Compound, Symmetry, System, Theory, Remark, Result
IrSi, Pnma, "He migration by the interstitial mechanism, on the way He takes a site of Si and pushes that atom out, in the slowest direction, along [001]", RPBE + harmonic transition-state theory on rescaled r²SCAN geometries and vibrations, "not checked against measurements; the barrier within one plane is at rougher settings; one hop wasn't confirmed by a DFT saddle, so a barrier may be higher; most of the impurity would be trapped at vacancies, so a measured diffusivity would be lower", "log₁₀ D (D in m²/s) at 100 °C -24.7; log₁₀ D (D in m²/s) at 400 °C -16.0; log₁₀ D (D in m²/s) at 800 °C -12.0; apparent activation energy of the diffusion coefficient at 400 °C 1.45 eV; log10 D0 (D0 in m²/s, T = 400 °C) -5.2"
cleavage of AlHI* into AlI* + H* on a D0₂₃ ZrAl3(110) slab terminated by Al, -, -, rev-vdW-DF2, this method puts whole depositions too far uphill, reaction energy with each species adsorbed separately 0.08 eV
TiN(111) with a full NH adlayer extending the nitrogen sublattice, -, "Cl atom (bonded to Ti of the surface; accepting an H bond from N; one of 2 alike) of reacted Cl2 (split into 2 × Cl (on Ti)), at a coverage of 1.08/nm²", RPBE ΔSCF on r²SCAN+rVV10 geometries, not checked against measurements; an idealized termination; other products may be lower, "Cl 2p3/2 XPS BE shift (ref. Cl bonded to Cl in Cl2 gas, adsorbate-free surface WF added) -7.45 eV"
bare Cu(111) slab, -, "W atom (in Cl3W; bonded to 3 Cl, and to 4 Cu of the surface) of the adsorbed product of the step WCl4* → WCl3* + Cl* (earlier: WCl5 dissociates at its bond to Cl), at a coverage of 1.14/nm²", r²SCAN+rVV10, the product may have lower forms, W-Cl bond length (min) 2.26 Å; maximum W–Cl bond length 2.27 Å; min. W-Cu bond length (to surface) 2.44 Å; longest W–Cu bond length to the surface 3.00 Å; z coordinate relative to the highest non-hydrogen atom of the slab without adsorbate 2.2 Å